Calculated properties

Crystal  Space group  Case  Method  Remark  Result
ordered Ga0.25Al0.75P  P-43m  Cu_i center, alloy with ordered site occupancies  HSE06  a lower state may be missing; this method missed its lab check  highest thermodynamically stable charge state 1 e; lowest stable charge state q 0.00 e
adsorbed NH2 on Ir(111) with preadsorbed Cl at 7.8 atoms/nm²  -  A = 1.03 nm²  r²SCAN+rVV10//rev-vdW-DF2  the same calculation in rev-vdW-DF2 missed its lab check on clean surfaces; the layer rearranges into a higher form than its reference, and a lower one may exist; the search may have missed a lower arrangement of the layer  formation energy (reference species: NH3(g), H2(g)) -0.04 eV; ΔE_ads relative to the clean surface (positive = weaker adsorption) 0.57 eV
missing O atom with N added, near the boundary of amorphous SiO2 on amorphous InGaZnO4  -  z = 3.1 Å into amorphous InGaZnO4, with z = 0 at interface 2  HSE06  one site in one model  total spin magnetisation in charge state +1 0.00 Bohr magnetons; shortest bond length of the N atom, to O, charge state +1 1.528 Å; Q(N) from IAO analysis, charge state +1 -0.74 e
1T-HfS2  P-3m1  C on Hf's site  r²SCAN+rVV10 with HSE06 band edges  -  E(0/2-) - E_VBM 1.53 eV; E_CBM - E(0/2-) 0.33 eV
A-lanthanum oxide  -  Ge_La-N_O complex, most favourable atomic arrangement for each defect charge  HSE06  not checked against measurements  (+2/0) charge transition level above the VBM at -1.5% hydrostatic volume change 2.038 eV; (+2/0) charge transition level above the VBM at +1.5% hydrostatic volume change 2.053 eV; CTL (+2/0) referenced to the valence band edge, -2% in-plane biaxial strain on (001) 1.967 eV; CTL (+2/0) referenced to the valence band edge, +2% in-plane biaxial strain on (001) 2.023 eV; Fermi level above EV at which the stable charge state changes between +2 and 0, for the lowest-energy defect orientation at -1% strain under uniaxial stress along [100] 2.039 eV; Fermi level above EV at which the stable charge state changes between +2 and 0, for the lowest-energy defect orientation at +1% strain under uniaxial stress along [100] 2.081 eV
polar orthorhombic (Pca21) Hf0.5Zr0.5O2 with Ce on 12.5% of the cation sites  -  (001) film at 0% biaxial strain, one quasi-random Hf14Zr14Ce4O64 cell, uniform polarization reversal through the tetragonal structure  r2SCAN  not checked against measurements  energy barrier to polarisation reversal, ΔEb 43.6 meV per formula unit; energy of the switched state referenced to the as-built state, dopants staying on the same sites 3.5 meV per formula unit; switched charge density along c divided by two (Ps) 46.2 μC/cm²
reactant complex of the gas-phase ligand exchange PtH2(MeCp)(CH3) + BH3 → PtH3(MeCp) + BH2CH3  -  calculated as a singlet  ωB97X-D3(BJ)  -  r(B–C) for the bond made in the reaction 3.16 Å; Mayer bond order of the B–C bond formed in the reaction 0.00
bare GaAs(110) slab  -  etch step *Ga + *AsH2 + HCl(g) → *Ga-Cl + AsH3(g) (HCl turning AsH2 into AsH3; once the site has reacted with 2 HCl), in-plane cell area of 1.35 nm²  r²SCAN+rVV10  -  Δμ⊥ per cell (initial surface → TS, outward positive) -0.07 e Å; Δμ⊥ per cell (outward positive, post-step minus pre-step surface, any gas product gone) -0.35 e Å
a-InGaO (In:Ga = 1:2)  -  Ga atom (bonded to 5 O; 3.92 Å from the defect) at an O vacancy (charge +2; the missing O was bonded to 1 In and 2 Ga; nearest metals Ga at 2.0 Å, Ga at 2.3 Å, In at 2.5 Å, Ga at 2.9 Å and Ga at 3.1 Å)  r2SCAN  not checked against measurements; a learned potential made the glass; without the cell's charged background, about 0.2 eV higher per unit of positive charge; with the core hole its sign may differ  initial-state ΔBE(Ga 1s) vs. the Ga mean in the defect-free film 0.00 eV; initial-state gallium 1s core-electron binding energy minus that of the same atom without the defect 0.13 eV
bilayer of BiTeCl (Te-Bi-Cl from the bottom) sliding from AbC AcB to AbC BaC stacking  -  stacking listed bottom to top, anions in uppercase  LDA  not checked against measurements  maximum lateral shear stress between the layers, starting from AbC BaC stacking 405 MPa
amorphous In-Ga oxide (In:Ga = 1:5)  -  O atom (neighbours Ga at 1.84 Å (which has 5 O), Ga at 1.98 Å (5 O), In at 2.07 Å (6 O)), defect-free, quenched sample 1, 1 eV broadening, energy scale calibrated to ZnO's measured peak  r²SCAN with a full core hole  not checked against measurements; a learned potential made the glass  O K-edge absorption intensity at the top of peak 1 of 4 (as a cross section) 1.00 Mb; oxygen K-edge photoabsorption cross section at peak 2 of 4 0.72 Mb; O K-edge XANES peak cross-section (peak 3 of 4) 0.78 Mb; O K-edge XAS peak cross-section (peak 4 of 4) 0.75 Mb
C  Fd-3m  Cr on C's site, charge 0, spin 1, about Td symmetry, nucleus: C with 4 C at 1.54 to 1.55 Å, 4.38 Å from the atom with the most spin, mean of 12 alike  r²SCAN on HSE06 geometries  -  spin-up minus spin-down electron count in the atom's Voronoi cell 0.000 electrons